Computed values

Fe2PtPd (No. 47)
functional: PBEsol+DMFT
maximum PM-phase persistent d-shell moment: 2.632 μB
maximum instantaneous local moment of a d shell: 2.837 μB

HfNbO4 (P-421m)
functional: PBEsol+DMFT
maximum PM-phase persistent d-shell moment: 0.678 μB
maximum instantaneous local moment of a d shell: 1.488 μB
quasiparticle mass enhancement 1/Z: 1.948